Simulation summary

According to DFT-LDA, C8H16N2O8S2 (P-1, triclinic) (at 2 gigapascals) has a calculated smallest direct gap of 2.866 eV.
According to HSE12s, Ta2La4O11 (P-1, triclinic) has a calculated smallest direct gap of 4.989 eV.